Q: What does DD-RSH-CAM give for Ga4 S5 Se3 (P1, #1) (-1.2% biaxial strain parallel to (001))?
A: The computed E_gap is 2.18 eV.

Q: What does AM05 give for HgPbSe2 (Pmc21)?
A: The formation enthalpy is -0.34 eV per atom.

Q: What does DFT (PBEsol) give for lanthanum zirconium cobalt germanide (LaZrCo₂Ge₂) (P3̄m1, #164)?
A: The formation enthalpy is -0.70 eV per atom.

Q: What does MACE-MPA-0 (machine-learned potential) give for scandium gallium aluminum nitride (ScGa₂AlN₄) (Amm2, #38) (uniaxial strain ∥ [100]: +0.75%)?
A: The strain energy per atom is 0.468 meV atom⁻¹ and the axial stress under uniaxial loading (tensile positive) is 1.649 GPa.

Q: What does DFT (PBEsol) give for HfZr3GeSi (C2)?
A: The average volume per atom is 19.0 Å3/atom.

Task: estimate the GLLB-SC result for Al2 As5 B1 Ga1 In1 (Cm, #8) (+3% biaxial strain parallel to (001)).
Answer: computed Eg (direct) 1.047 eV

Q: What does DFT (PBEsol) give for Ge1 Se4 Sn1 (C2, #5) (uniaxial strain ∥ [100]: -2%)?
A: The lowest optical phonon frequency at Γ (imaginary shown as negative) is 38.83 cm⁻¹.

Q: What does DFT (PBEsol) give for As1 In3 P1 Sb1 (P3m1, #156)?
A: The lowest optical phonon frequency at Γ (imaginary shown as negative) is 32.81 cm⁻¹, the lattice thermal conductivity at 300 K, averaged over x, y and z is 9.714 W/m·K, the phonon thermal conductivity κph in the plane normal to c at 300 K is 10.43 W/m·K, the c-axis κ_lat at 300 K is 8.291 W/m·K and the Tr(κL)/3 at 300 K with zero isotopic mass variance is 9.741 W/m·K.

Task: estimate the SCAN result for As1 La1 P1 Rh2 (I4mm, #107).
Answer: formation enthalpy -1.11 eV per atom

Task: estimate the revTPSS result for indium yttrium aluminum nitride (InY₂AlN₄) (I4̄, #82) (remark: doubtful).
Answer: mh* (harmonic average over directions) 2.095 m_0

Task: estimate the r2SCAN meta-GGA result for magnesium zirconium titanium nitride (Mg₂ZrTiN₄) (P2/m, #10).
Answer: formation enthalpy -1.55 eV per atom

Q: What does DFT (PBEsol) give for intermetallic HfNiCuAl (F4̄3m, #216)?
A: The formation enthalpy is -0.51 eV per atom.

Task: estimate the DFT (PBEsol) result for Ba1 F1 Mg1 Sb1 (P4/nmm, #129).
Answer: formation enthalpy -1.98 eV per atom

Task: estimate the DFT (PBEsol) result for intermetallic CoPt (R3̄m, #166) (at the lattice parameters of RhPt).
Answer: average distance from each atom to its closest neighbor 2.598 Å and average nearest-neighbor distance at the 12-coordinate Co site 2.660 Å

Task: estimate the DFT (PBEsol) result for intermetallic MgCuPtAl (F4̄3m, #216).
Answer: formation enthalpy -0.59 eV per atom

Task: estimate the MACE-MPA-0 (machine-learned potential) result for intermetallic Hf₃NbRu₂ (I4̄m2, #119).
Answer: average volume per atom 18.2 Å3/atom

Task: estimate the r2SCAN meta-GGA result for manganese zinc gallium silicide (Mn₄Zn₃GaSi₄) (Amm2, #38) (at the lattice parameters of Mn₄Zn₃GaGe₄).
Answer: net magnetization 0.81 Bohr magnetons per atom

Task: estimate the PET-OMat-S (machine-learned potential) result for intermetallic ScPdGa (P6̄m2, #187).
Answer: formation enthalpy -0.81 eV per atom

Q: What does PET-OMat-S (machine-learned potential) give for A15 Mo₃Ge?
A: The average volume per atom is 15.2 Å3/atom.

Q: What does HSE06 hybrid DFT give for tungsten titanium molybdenum selenide (W₂TiMoSe₈) (Pmm2, #25) (shear strain of +1.5% between the [010] and [100] directions)?
A: The computed E_gap is 0.00 eV.

Q: What does PET-OMat-S (machine-learned potential) give for intermetallic ZrRuRhGa (F4̄3m, #216)?
A: The Voigt–Reuss–Hill shear modulus is 89.13 GPa, the Young's modulus (Voigt–Reuss–Hill average) is 230.3 GPa, the elastic constant C11 is 302.3 GPa, the elastic constant C12 is 125.3 GPa, the elastic constant C44 is 89.57 GPa and the VRH Poisson's ratio is 0.292.

Q: What does HSE06 hybrid DFT give for Hg1 Se1 Sn4 Te4 (I4mm, #107) (at the lattice parameters of PbSn₄SeTe₄)?
A: The computed E_gap is 0.00 eV.

Q: What does HSE06 hybrid DFT give for Cs4 H4 S3 Te1 (Cm, #8)?
A: The computed E_gap is 2.19 eV.

Q: What does rev-vdW-DF2 give for AuPt (P-6m2)?
A: The average volume per atom is 20.4 Å3/atom.